amorphous InGaZnO4, O atom (neighbours Ga at 1.85 Å (which has 4 O), Ga at 1.89 Å (4 O), In at 2.15 Å (6 O); 2.51 Å from the defect) at an O vacancy (charge +2; the missing O was bonded to 2 Ga and 1 Zn; nearest metals Zn at 1.6 Å, Ga at 2.3 Å, Ga at 2.3 Å, Ga at 2.6 Å and Ga at 3.2 Å), broadened by 1 eV, energy scale aligned to the experimental peak of ZnO; r²SCAN with half a core hole (remark: such values missed their lab check; a learned potential made the glass); onset of the O K-edge absorption (where the cross-section reaches 0.25 Mb) 532.40 eV; centroid of the O K-edge absorption (over 528 to 548 eV) 538.86 eV; peak energy of the O K-edge absorption (1st of 2 peaks) 534.9 eV; peak energy of the O K-edge absorption (2nd of 2 peaks) 539.9 eV